wurtzite Al0.67Sc0.33N with 8.33% La on the cation sublattice, (0001) film, εxx = εyy = -3%, single SQS cell (Al28Sc16La4N48), single ferroelectric domain; r2SCAN+rVV10 (remark: this method missed its lab check); piezoelectric modulus d33,f of a laterally clamped film along the surface normal: 6.65 pm/V
polar orthorhombic HfO2 (space group 29) with cation-site La at 12.5% and compensating O vacancies on 3.12% of the O sublattice, film orientation (001), biaxial strain -2%, alloy model: one Hf28La4O62 SQS, domain state: single, tensor axes: 1 = long axis, 3 = P direction from the fluorite reference; DFT (PBEsol) (remark: not checked against measurements; the polar phase is strongly distorted); piezoelectric modulus d33,f of a laterally clamped film along the surface normal: 1.12 pm/V
wurtzite AlN with Zn on 16.7% of the cation sites and Ti on 16.7% of the cation sites, (0001) film at +1% biaxial strain, one quasi-random Al32Zn8Ti8N48 cell, single domain; DFT (PBEsol) (remark: the same calculation in r2SCAN+rVV10 missed its lab check); piezoelectric modulus d33,f of a laterally clamped film along the surface normal: 8.24 pm/V
Si-substituted Pca2₁ ZrO2, 6.25% of cation sites, film orientation (111), biaxial strain -1%, alloy model: one Zr30Si2O64 SQS, domain state: single, tensor axes: 1 = long axis, 3 = P direction from the fluorite reference; DFT-LDA (remark: not checked against measurements); piezoelectric modulus d33,f of a laterally clamped film along the surface normal: -3.13 pm/V